Y$_2$GeCl$_2$ (P-3m1, trigonal), 2D sheet, 1 monolayer | HSE06+D3 | theoretical smallest direct gap: 1.097 eV